Simulation summary

We ran LDA (VWN) on monoclinic MgAgAl₄ (C2/m) (+0.8% biaxial strain in the (001) plane) and found that its DOS near EF (about ±0.2 eV) is 0.372 states/eV per atom.
When tetragonal Ti₅Co (P4/mmm) is calculated with revTPSS, the DOS near EF (about ±0.2 eV) is 1.199 states/eV per atom, the spin polarization near the Fermi level is -0.48 % and the maximum local spin moment is 0.741 μB.